First-principles data

Within GGA-PBEsol, BaPbZr2O6 [P4/mmm] is found to have a Voigt–Reuss–Hill shear modulus of 87.43 GPa, a Young's modulus (Voigt–Reuss–Hill average) of 223.2 GPa, a C11 of 320.7 GPa, a C12 of 91.56 GPa and a C13 of 87.04 GPa.
TaRhCo$_{2}$ [P4/mmm] was studied in PET-OMat-S (machine-learned potential), where its Voigt–Reuss–Hill shear modulus equals 134.6 GPa, its Young's modulus (Voigt–Reuss–Hill average) equals 340.2 GPa, its C11 equals 367.8 GPa, its C12 equals 196.8 GPa, its C13 equals 172.5 GPa and its C33 equals 344.6 GPa.
Within Stillinger-Weber (force field), Hg$_{6}$S$_{5}$Se [P$\bar{4}$m2] (on the lattice of Cd6S5Se) is found to have a Voigt–Reuss–Hill shear modulus of 23.19 GPa, a Young's modulus (Voigt–Reuss–Hill average) of 62.46 GPa, a C11 of 101.8 GPa, a C12 of 45.53 GPa, a C13 of 56.21 GPa and a C33 of 90.85 GPa.
Within revPBE+D3, MgBr2 [R-3m] (on the lattice of MgCl2) is found to have a Voigt–Reuss–Hill shear modulus of 28.55 GPa, a Young's modulus (Voigt–Reuss–Hill average) of 74.33 GPa, a C11 of 109.7 GPa, a C12 of 44.10 GPa and a C13 of 39.59 GPa.
Within LDA+U, theophrastite (H$_{2}$NiO$_{2}$) is found to have a Voigt–Reuss–Hill shear modulus of 51.71 GPa, a Young's modulus (Voigt–Reuss–Hill average) of 129.5 GPa, a C11 of 205.6 GPa, a C12 of 83.81 GPa, a C13 of 38.79 GPa and a C33 of 107.7 GPa.
Na$_{2}$Re$_{2}$AsP [P4mm] was studied in PET-OMat-S (machine-learned potential), where its Voigt–Reuss–Hill shear modulus equals 26.34 GPa, its Young's modulus (Voigt–Reuss–Hill average) equals 68.85 GPa, its C11 equals 118.7 GPa, its C12 equals 55.58 GPa, its C13 equals 38.39 GPa and its C33 equals 65.69 GPa.
Within GGA-PBE, Al2O3 [Fdd2] is found to have a Voigt–Reuss–Hill shear modulus of 114.8 GPa, a Young's modulus (Voigt–Reuss–Hill average) of 287.0 GPa, a VRH Poisson's ratio of 0.251, an aggregate compressional wave velocity V$_{P}$ of 9.362 km/s and a S-wave velocity of the polycrystalline material of 5.401 km/s. In the lab, Al2O3 (R-3c) shows a longitudinal speed of sound of 10.7 km/s (ceramic, hot-pressed, density 3.92 g/cm3, ultrasonic velocity). In the lab, Al2O3 (phase not stated) shows a shear modulus of 163.4 GPa and a Young's modulus of 400 GPa (platelets). In the lab, Al2O3 (α (corundum), R-3c) shows a Poisson's ratio of 0.22 (293 K). In the lab, Al2O3 (α-Al2O3, R-3c) shows a transverse speed of sound of 6.336 km/s (300 K, adiabatic, Hill average of single-crystal constants, ultrasonic pulse).
Within MACE-MPA-0 (machine-learned potential), ZrCrN$_{2}$ [P$\bar{3}$m1] (remark: not the ground state) is found to have a Voigt–Reuss–Hill shear modulus of 98.23 GPa, a Young's modulus (Voigt–Reuss–Hill average) of 251.1 GPa, a C11 of 291.6 GPa, a C12 of 61.19 GPa, a C13 of 155.2 GPa and a C33 of 495.7 GPa.
GeSi$_{3}$ [P$\bar{4}$m2] was studied in vdW-DF-cx, where its Voigt–Reuss–Hill shear modulus equals 56.80 GPa, its Young's modulus (Voigt–Reuss–Hill average) equals 138.5 GPa, its C11 equals 166.1 GPa, its C12 equals 26.86 GPa and its C13 equals 53.99 GPa.
Co2FeGa [Fm-3m] was studied in MACE-MPA-0 (machine-learned potential), where its Voigt–Reuss–Hill shear modulus equals 95.35 GPa, its Young's modulus (Voigt–Reuss–Hill average) equals 248.4 GPa, its C11 equals 273.6 GPa, its C12 equals 177.7 GPa, its C44 equals 150.7 GPa and its VRH Poisson's ratio equals 0.302.
D022 VAl$_{3}$ [I4/mmm] was studied in MACE-MPA-0 (machine-learned potential), where its Voigt–Reuss–Hill shear modulus equals 80.29 GPa, its Young's modulus (Voigt–Reuss–Hill average) equals 197.4 GPa, its C11 equals 177.7 GPa, its C12 equals 124.7 GPa, its C13 equals 55.52 GPa and its C33 equals 267.7 GPa.
Sr$_{2}$PbGeO$_{6}$ [P4/mmm] was studied in MACE-MPA-0 (machine-learned potential), where its Voigt–Reuss–Hill shear modulus equals 71.42 GPa, its Young's modulus (Voigt–Reuss–Hill average) equals 180.3 GPa, its C11 equals 238.8 GPa, its C12 equals 75.65 GPa, its C13 equals 68.12 GPa and its C33 equals 235.4 GPa.
cubic Ba$_{2}$BiTaO$_{6}$ was studied in PET-MAD-S 1.6 (machine-learned potential), where its Voigt–Reuss–Hill shear modulus equals 61.44 GPa, its Young's modulus (Voigt–Reuss–Hill average) equals 159.3 GPa, its C11 equals 272.2 GPa, its C12 equals 59.68 GPa, its C44 equals 41.86 GPa and its VRH Poisson's ratio equals 0.297.
Within EAM (force field), Zr$_{2}$Ta$_{3}$ [R$\bar{3}$m] is found to have a Voigt–Reuss–Hill shear modulus of 53.68 GPa, a Young's modulus (Voigt–Reuss–Hill average) of 144.4 GPa, a C11 of 240.2 GPa, a C12 of 125.2 GPa, a C13 of 108.8 GPa and a C33 of 236.1 GPa.
Within Tersoff (force field), Ge$_{3}$Si$_{7}$ [R3m] is found to have a Voigt–Reuss–Hill shear modulus of 53.84 GPa, a Young's modulus (Voigt–Reuss–Hill average) of 134.8 GPa, a C11 of 172.6 GPa, a C12 of 55.42 GPa, a C13 of 44.79 GPa and a C33 of 180.7 GPa.
Within rigid-ion Morse (force field), Mg$_{2}$SnSiO$_{6}$ [R3] is found to have a Voigt–Reuss–Hill shear modulus of 74.32 GPa, a Young's modulus (Voigt–Reuss–Hill average) of 193.6 GPa, a C11 of 328.6 GPa, a C12 of 140.4 GPa, a C13 of 76.71 GPa and a C33 of 252.6 GPa.